Computed values

Within HSE06 on r2SCAN geometries, an O atom (bonded to 3 In; 3.58 Å from the defect) at an O vacancy (charge +2; the missing O was bonded to 2 In and 2 Ga; nearest metals Ga at 2.3 Å, In at 2.4 Å, Ga at 2.4 Å, In at 2.4 Å and Ga at 3.3 Å) in a-In-Ga-O (cation ratio In:Ga = 1:2) (remark: such values missed their lab check; a learned potential made the glass) is found to have a ¹⁷O quadrupolar coupling constant C_Q of 6.23 MHz.

Within r2SCAN with semicore states, an O atom (bonded to 3 Ga at 1.83 to 1.92 Å) (the lower in coupling of 2 such) in am-Ga2O3 (pristine, quenched model 5) (remark: such values missed their lab check; a learned potential made the glass) is found to have a ¹⁷O quadrupolar coupling constant C_Q of 6.22 MHz.

An O atom (bonded to 2 In and 2 Zn; 3.06 Å from the defect) at an O vacancy holding one H (charge -1; as H on metal; the missing O was bonded to 2 In and 1 Zn; nearest metals In at 1.4 Å, In at 2.0 Å, Zn at 3.1 Å, Zn at 3.2 Å and In at 3.7 Å) in amorphous In-Zn oxide (In:Zn = 2:1) was studied in r2SCAN (remark: such values missed their lab check; a learned potential made the glass; metals trap two of the electrons, and in HSE06 such forms are almost never as stable as charge +1; includes a lasting rearrangement of the glass), where its ¹⁷O quadrupolar coupling constant C_Q equals -3.03 MHz and its asymmetry parameter η of the electric field gradient tensor equals 0.77.

Within LAK on r2SCAN geometries, an O atom (bonded to 4 Zn; 3.77 Å from the defect) at an O vacancy (charge +2; the missing O was bonded to 4 Zn; nearest metals Zn at 2.0 Å, Zn at 2.2 Å, Zn at 2.6 Å, Zn at 2.9 Å and Zn at 3.3 Å) in a-Ga-Zn-O (cation ratio Ga:Zn = 1:5) (remark: such values missed their lab check; a learned potential made the glass; the sign means little, as η is near 1) is found to have a ¹⁷O quadrupolar coupling constant C_Q of -1.39 MHz.

Within r2SCAN with semicore states, an O atom (bonded to 2 Ga and 1 Zn at 1.82 to 1.91 Å) in a-Ga-Zn-O (cation ratio Ga:Zn = 2:1) (pristine, quenched model 8) (remark: such values missed their lab check; a learned potential made the glass) is found to have a ¹⁷O quadrupolar coupling constant C_Q of 4.47 MHz.

Within r2SCAN with semicore states, an O atom (bonded to 1 In and 2 Ga at 1.88 to 2.21 Å) in amorphous In-Ga-Zn-O (In:Ga:Zn = 2:3:1) (pristine, quenched model 6) (remark: such values missed their lab check; a learned potential made the glass) is found to have a ¹⁷O quadrupolar coupling constant C_Q of 4.54 MHz.

An O atom (bonded to 1 In, 1 Ga and 1 Zn; 3.40 Å from the defect) at two interstitial H from a split H2 (charge 0; as one H on metal and a hydroxyl; the metals nearest to either H are In at 1.7 Å, Zn at 2.4 Å, Zn at 2.4 Å, In at 2.8 Å and Zn at 3.4 Å) in amorphous InGaZnO4 of low density (4.75 g/cm³) was studied in LAK on r2SCAN geometries (remark: such values missed their lab check; a learned potential made the glass; the structure isn't a minimum in HSE06), where its ¹⁷O quadrupolar coupling constant C_Q equals 3.93 MHz.

Within LAK on r2SCAN geometries, an O atom (bonded to 3 Zn at 1.94 to 1.95 Å) in amorphous In-Ga-Zn oxide (In:Ga:Zn = 1:1:4) (defect-free, quenched sample 6) (remark: such values missed their lab check; a learned potential made the glass; the sign means little, as η is near 1) is found to have a ¹⁷O quadrupolar coupling constant C_Q of -2.00 MHz.

Within LAK on r2SCAN geometries, an O atom (bonded to 1 In and 3 Zn at 1.90 to 2.15 Å) in a-In-Zn-O (cation ratio In:Zn = 1:2) (pristine, quenched model 7) (remark: such values missed their lab check; a learned potential made the glass) is found to have a ¹⁷O quadrupolar coupling constant C_Q of -1.61 MHz.

Within LAK on r2SCAN geometries, an O atom (bonded to 1 In, 1 Ga and 1 Zn; 3.33 Å from the defect) at an O vacancy holding two H (charge +2; as one H on metal and a hydroxyl; the missing O was bonded to 3 In and 1 Zn; nearest metals In at 2.2 Å, In at 2.4 Å, Zn at 2.5 Å, In at 3.1 Å and In at 3.2 Å) in amorphous In-Ga-Zn-O (In:Ga:Zn = 1:3:6) (remark: such values missed their lab check; a learned potential made the glass) is found to have a ¹⁷O quadrupolar coupling constant C_Q of 4.71 MHz.

An O atom (bonded to 3 Ga; 3.54 Å from the defect) at interstitial H (charge -1; as a hydroxyl; nearest metals Zn at 2.4 Å, Ga at 2.5 Å, Zn at 2.6 Å, Ga at 2.6 Å and In at 3.1 Å) in amorphous In-Ga-Zn-O (In:Ga:Zn = 1:4:1) was studied in LAK on r2SCAN geometries (remark: such values missed their lab check; a learned potential made the glass; metals trap two of the electrons, and in HSE06 such forms are almost never as stable as charge +1; includes a lasting rearrangement of the glass), where its ¹⁷O quadrupolar coupling constant C_Q equals 5.73 MHz.

An O atom (bonded to 2 In, 1 Ga and 1 Zn; 3.12 Å from the defect) at an O vacancy holding one H (charge +1; as H on metal; the missing O was bonded to 2 Ga and 1 Zn; nearest metals Ga at 1.7 Å, Zn at 2.2 Å, Ga at 2.9 Å, Ga at 3.0 Å and Zn at 3.3 Å) in amorphous In-Ga-Zn-O (In:Ga:Zn = 1:2:1) was studied in LAK on r2SCAN geometries (remark: such values missed their lab check; a learned potential made the glass; includes a lasting rearrangement of the glass), where its ¹⁷O quadrupolar coupling constant C_Q equals 4.35 MHz.

Within LAK on r2SCAN geometries, an O atom (bonded to 2 In and 1 Ga; 2.52 Å from the defect) at interstitial H (charge +1; as a hydroxyl; nearest metals Ga at 2.6 Å, In at 2.7 Å, In at 2.8 Å, In at 2.8 Å and Ga at 3.1 Å) in amorphous In-Ga oxide (In:Ga = 2:1) (remark: such values missed their lab check; a learned potential made the glass) is found to have a ¹⁷O quadrupolar coupling constant C_Q of 4.66 MHz.

Within HSE06 on r2SCAN geometries, an O atom (bonded to 3 Ga; 2.53 Å from the defect) at an O vacancy holding two H (charge 0; as two H on metals; the missing O was bonded to 3 Ga; nearest metals Ga at 2.0 Å, Ga at 2.1 Å, Ga at 2.5 Å, Ga at 3.4 Å and In at 3.5 Å) in a-In-Ga-O (cation ratio In:Ga = 1:5) (remark: such values missed their lab check; a learned potential made the glass) is found to have a ¹⁷O quadrupolar coupling constant C_Q of 6.38 MHz.

An O atom (bonded to 4 Zn; 3.96 Å from the defect) at interstitial H (charge -1; as a hydroxyl; nearest metals Zn at 2.4 Å, Zn at 2.5 Å, Zn at 2.5 Å, Ga at 2.5 Å and Zn at 2.9 Å) in amorphous In-Ga-Zn oxide (In:Ga:Zn = 1:1:2) was studied in HSE06 on r2SCAN geometries (remark: such values missed their lab check; a learned potential made the glass; it may ionize in a larger cell; metals trap two of the electrons, and in HSE06 such forms are almost never as stable as charge +1), where its ¹⁷O quadrupolar coupling constant C_Q equals -1.97 MHz.

An O atom (bonded to 3 In and 1 Zn; 3.05 Å from the defect) at an O vacancy holding two H (charge +2; as one H on metal and a hydroxyl; the missing O was bonded to 2 In, 1 Ga and 1 Zn; nearest metals In at 2.2 Å, Zn at 2.2 Å, In at 2.3 Å, Ga at 2.3 Å and In at 3.4 Å) in amorphous In-Ga-Zn oxide (In:Ga:Zn = 5:1:3) was studied in r2SCAN (remark: such values missed their lab check; a learned potential made the glass), where its ¹⁷O quadrupolar coupling constant C_Q equals -3.39 MHz and its asymmetry parameter η of the electric field gradient tensor equals 0.20.

Within LAK on r2SCAN geometries, an O atom (bonded to 1 In, 1 Ga and 2 Zn; 3.30 Å from the defect) at interstitial H (charge +1; as a hydroxyl; nearest metals Ga at 2.3 Å, In at 2.6 Å, In at 2.8 Å, Ga at 3.1 Å and In at 3.2 Å) in amorphous In-Ga-Zn-O (In:Ga:Zn = 2:1:1) (remark: such values missed their lab check; a learned potential made the glass; includes a lasting rearrangement of the glass; the sign means little, as η is near 1) is found to have a ¹⁷O quadrupolar coupling constant C_Q of -4.04 MHz.

An O atom (bonded to 2 In, 1 Ga and 1 Zn; 3.41 Å from the defect) at an O vacancy with one H 2.4 Å away (charge -1; as H on metal; the missing O was bonded to 1 In, 1 Ga and 2 Zn; the metals nearest to the vacant site are In at 1.7 Å, In at 1.9 Å, Ga at 2.5 Å, In at 2.5 Å and In at 3.4 Å) in amorphous In-Ga-Zn-O (In:Ga:Zn = 3:2:1) was studied in r2SCAN (remark: such values missed their lab check; a learned potential made the glass; it may ionize in a larger cell; metals trap two of the electrons, and in HSE06 such forms are almost never as stable as charge +1), where its ¹⁷O quadrupolar coupling constant C_Q equals 1.45 MHz and its asymmetry parameter η of the electric field gradient tensor equals 0.43.

An O atom (bonded to 4 In; 3.02 Å from the defect) at an O vacancy (charge 0; the missing O was bonded to 2 In and 1 Zn; nearest metals In at 1.2 Å, In at 2.1 Å, Zn at 2.2 Å, Zn at 3.1 Å and In at 3.4 Å) in a-In-Zn-O (cation ratio In:Zn = 5:1) was studied in LAK on r2SCAN geometries (remark: such values missed their lab check; a learned potential made the glass), where its ¹⁷O quadrupolar coupling constant C_Q equals 1.59 MHz.

An O atom (neighbours Zn at 1.93 Å (which has 4 O), Zn at 2.01 Å (3 O), Ga at 2.02 Å (4 O), Zn at 2.02 Å (4 O); 2.64 Å from the defect) at an O vacancy (charge 0; the missing O was bonded to 2 In, 1 Ga and 1 Zn; nearest metals In at 1.7 Å, Zn at 1.9 Å, Ga at 2.1 Å, In at 2.7 Å and Zn at 3.7 Å) in amorphous In-Ga-Zn oxide (In:Ga:Zn = 2:1:3) was studied in r2SCAN (remark: such values missed their lab check; a learned potential made the glass; the sign means little, as η is near 1), where its ¹⁷O quadrupolar coupling constant C_Q equals -1.83 MHz and its asymmetry parameter η of the electric field gradient tensor equals 0.84.

Within HSE06 on r2SCAN geometries, an O atom (bonded to 1 In and 2 Zn; 2.95 Å from the defect) at an O vacancy with one H 2.7 Å away (charge -1; as H on metal; the missing O was bonded to 2 In and 1 Ga; the metals nearest to the vacant site are In at 1.5 Å, Ga at 1.7 Å, In at 2.9 Å, Zn at 3.2 Å and In at 3.3 Å) in amorphous In-Ga-Zn-O (In:Ga:Zn = 3:1:1) (remark: such values missed their lab check; a learned potential made the glass; metals trap two of the electrons, and in HSE06 such forms are almost never as stable as charge +1; includes a lasting rearrangement of the glass) is found to have a ¹⁷O quadrupolar coupling constant C_Q of 5.70 MHz.

An O atom (bonded to 2 In and 1 Ga; to 3 In and 1 Ga without the defect; 3.21 Å from the defect) at interstitial H (charge -1; as H on metal; nearest metals In at 1.8 Å, In at 1.9 Å, In at 3.0 Å, In at 3.1 Å and In at 3.1 Å) in a-In-Ga-O (cation ratio In:Ga = 3:1) was studied in HSE06 on r2SCAN geometries (remark: such values missed their lab check; a learned potential made the glass; usually not the lowest form at this charge), where its ¹⁷O quadrupolar coupling constant C_Q equals 3.17 MHz.

An O atom (bonded to 2 Ga and 1 Zn; 3.83 Å from the defect) at interstitial H (charge -1; as a hydroxyl; nearest metals Zn at 2.4 Å, Ga at 2.5 Å, Ga at 2.6 Å, Zn at 2.6 Å and Ga at 2.9 Å) in a-Ga-Zn-O (cation ratio Ga:Zn = 1:1) was studied in HSE06 on r2SCAN geometries (remark: such values missed their lab check; a learned potential made the glass; metals trap two of the electrons), where its ¹⁷O quadrupolar coupling constant C_Q equals 5.90 MHz.

Within HSE06 on r2SCAN geometries, an O atom (bonded to 2 Ga and 1 Zn; to 2 Ga and 2 Zn without the defect; 3.34 Å from the defect) at an O vacancy with one H 2.2 Å away (charge -1; as H on metal; the missing O was bonded to 1 In and 3 Zn; the metals nearest to the vacant site are Zn at 1.5 Å, In at 1.9 Å, Zn at 2.4 Å, Zn at 2.5 Å and Zn at 3.7 Å) in amorphous In-Ga-Zn oxide (In:Ga:Zn = 2:1:2) (remark: such values missed their lab check; a learned potential made the glass; metals trap two of the electrons, and in HSE06 such forms are almost never as stable as charge +1; the sign means little, as η is near 1) is found to have a ¹⁷O quadrupolar coupling constant C_Q of -3.78 MHz.

Within LAK on r2SCAN geometries, an O atom (bonded to 4 Zn; 3.25 Å from the defect) at an O vacancy with one H 2.6 Å away (charge -1; as H on metal; the missing O was bonded to 2 In and 2 Zn; the metals nearest to the vacant site are In at 1.6 Å, In at 1.9 Å, Zn at 2.6 Å, Zn at 2.7 Å and Zn at 2.9 Å) in amorphous In-Ga-Zn-O (In:Ga:Zn = 5:1:6) (remark: such values missed their lab check; a learned potential made the glass; it may ionize in a larger cell; metals trap two of the electrons, and in HSE06 such forms are almost never as stable as charge +1) is found to have a ¹⁷O quadrupolar coupling constant C_Q of 1.96 MHz.

An O atom (of a hydroxyl; neighbours Zn at 1.97 Å (which has 5 O), Zn at 2.05 Å (5 O), Zn at 2.09 Å (5 O); H at 0.969 Å; 0.97 Å from the defect) at interstitial H (charge +1; as a hydroxyl; nearest metals Zn at 2.4 Å, Zn at 2.5 Å, Zn at 2.5 Å, Zn at 2.6 Å and Zn at 2.6 Å) in a-In-Zn-O (cation ratio In:Zn = 1:5) was studied in LAK on r2SCAN geometries (remark: such values missed their lab check; a learned potential made the glass; includes a lasting rearrangement of the glass), where its ¹⁷O quadrupolar coupling constant C_Q equals -6.93 MHz and its asymmetry parameter η of the electric field gradient tensor equals 0.11.

An O atom (bonded to 1 Ga and 2 Zn; 3.78 Å from the defect) at interstitial H (charge -1; as a hydroxyl; nearest metals Zn at 2.5 Å, Ga at 2.5 Å, Zn at 2.6 Å, Zn at 2.7 Å and Zn at 3.0 Å) in a-Ga-Zn-O (cation ratio Ga:Zn = 1:2) was studied in r2SCAN (remark: such values missed their lab check; a learned potential made the glass; metals trap two of the electrons, and in HSE06 such forms are almost never as stable as charge +1; includes a lasting rearrangement of the glass), where its ¹⁷O quadrupolar coupling constant C_Q equals 3.88 MHz and its asymmetry parameter η of the electric field gradient tensor equals 0.78.

An O atom (bonded to 3 In and 1 Zn; 2.79 Å from the defect) at an O vacancy (charge 0; the missing O was bonded to 4 In; nearest metals In at 1.4 Å, In at 2.0 Å, In at 2.4 Å, In at 2.5 Å and Zn at 3.3 Å) in a-In-Zn-O (cation ratio In:Zn = 1:1) was studied in LAK on r2SCAN geometries (remark: such values missed their lab check; a learned potential made the glass), where its ¹⁷O quadrupolar coupling constant C_Q equals 2.89 MHz.

An O atom (bonded to 3 In and 1 Zn; 3.85 Å from the defect) at an O vacancy with one H 4.2 Å away (charge -1; as H on metal; the missing O was bonded to 1 In and 2 Ga; the metals nearest to the vacant site are Zn at 1.7 Å, In at 1.8 Å, In at 2.3 Å, In at 2.4 Å and Ga at 3.5 Å) in amorphous In-Ga-Zn oxide (In:Ga:Zn = 4:1:1) was studied in LAK on r2SCAN geometries (remark: such values missed their lab check; a learned potential made the glass; metals trap two of the electrons, and in HSE06 such forms are almost never as stable as charge +1), where its ¹⁷O quadrupolar coupling constant C_Q equals -1.97 MHz.

An O atom (bonded to 2 In, 1 Ga and 1 Zn; 3.34 Å from the defect) at an O vacancy (charge 0; the missing O was bonded to 4 In; nearest metals In at 2.0 Å, In at 2.1 Å, In at 2.2 Å, In at 2.6 Å and Ga at 3.5 Å) in amorphous In-Ga-Zn-O (In:Ga:Zn = 3:1:2) was studied in HSE06 on r2SCAN geometries (remark: such values missed their lab check; a learned potential made the glass; includes a lasting rearrangement of the glass), where its ¹⁷O quadrupolar coupling constant C_Q equals -2.68 MHz.

Within r2SCAN, an O atom (bonded to 3 Ga; 3.93 Å from the defect) at an O vacancy with one H 2.0 Å away (charge -1; as H on metal; the missing O was bonded to 3 Ga; the metals nearest to the vacant site are Ga at 1.2 Å, Ga at 1.5 Å, Ga at 2.9 Å, Ga at 3.3 Å and Ga at 3.5 Å) in a-Ga-Zn-O (cation ratio Ga:Zn = 5:1) (remark: such values missed their lab check; a learned potential made the glass; metals trap two of the electrons; includes a lasting rearrangement of the glass) is found to have a ¹⁷O quadrupolar coupling constant C_Q of 5.98 MHz and an asymmetry parameter η of the electric field gradient tensor of 0.83.